formula	space group	functional	result	measured
NaZnB2O4F	P2_1	r2SCAN+rVV10	crystal density 3.21 g cm⁻³; decomposition energy (negative if stable) 154 meV/atom; cohesive energy 5.45 eV atom⁻¹	-
K2OsCl4F2	I4/mmm	r2SCAN+rVV10	crystal density 3.68 g cm⁻³; decomposition energy (negative if stable) 1 meV/atom; cohesive energy 3.77 eV atom⁻¹	-
Cu2MgTcO4	C2/c	r2SCAN	crystal density 5.57 g cm⁻³; decomposition energy (negative if stable) -12 meV/atom; cohesive energy 4.96 eV atom⁻¹	-
Cs2NaCrF5	P4/mmm	r2SCAN	crystal density 4.28 g cm⁻³; decomposition energy (negative if stable) 82 meV/atom; cohesive energy 4.04 eV atom⁻¹	-
NaBiNi2O6	P312	r2SCAN+rVV10	crystal density 5.70 g cm⁻³; decomposition energy (negative if stable) 112 meV/atom; cohesive energy 4.20 eV atom⁻¹	-
TiBeSi	P-6m2	r2SCAN	crystal density 3.73 g cm⁻³; cohesive energy 4.93 eV atom⁻¹; Fermi-level density of states 0.21 per eV per atom	-
osmium(IV) oxide (OsO2)	P2_1/c	r2SCAN	crystal density 11.53 g cm⁻³; decomposition energy (negative if stable) 15 meV/atom; cohesive energy 5.63 eV atom⁻¹; Fermi-level density of states 0.25 per eV per atom	OsO2 (P42/mnm): cohesive energy = 5.47 eV per atom (heats of formation); OsO2 (tetragonal, P42/mnm): density = 11.37 g/cm³ (294 K)
K2Ni2CoF9	Cmmm	r2SCAN+U	crystal density 3.82 g cm⁻³; decomposition energy (negative if stable) 28 meV/atom	-
Ni6PdPt	P4/mmm	PBE	crystal density 11.15 g cm⁻³; decomposition energy (negative if stable) 13 meV/atom; cohesive energy 4.75 eV atom⁻¹; Fermi-level density of states 1.64 per eV per atom	-
Ni5Be3Bi2	P4/nmm	r2SCAN+rVV10	crystal density 8.95 g cm⁻³; decomposition energy (negative if stable) 48 meV/atom; cohesive energy 4.36 eV atom⁻¹; Fermi-level density of states 0.31 per eV per atom	-
caustic soda (NaOH)	Amm2	r2SCAN+D3	crystal density 2.39 g cm⁻³; decomposition energy (negative if stable) 40 meV/atom	NaOH (Cmcm): density = 2.03 g/cm³
TmPd6Sb	P4/mmm	r2SCAN	crystal density 11.73 g cm⁻³; Fermi-level density of states 0.233 per eV per atom	-
Sr3Fe2O5(OH)4	P1	r2SCAN+rVV10	crystal density 4.87 g cm⁻³; decomposition energy (negative if stable) 73 meV/atom; cohesive energy 4.80 eV atom⁻¹	-
TiCu4Al	F-43m	r2SCAN	crystal density 7.02 g cm⁻³; decomposition energy (negative if stable) 93 meV/atom; cohesive energy 4.11 eV atom⁻¹; Fermi-level density of states 0.72 per eV per atom	-
chalcopyrite BeSnAs2	I-42d	r2SCAN	crystal density 5.18 g cm⁻³; decomposition energy (negative if stable) -88 meV/atom	-
inverse perovskite Tm3InN	-	PBE	crystal density 9.98 g cm⁻³; decomposition energy (negative if stable) -87 meV/atom; Fermi-level density of states 0.38 per eV per atom	-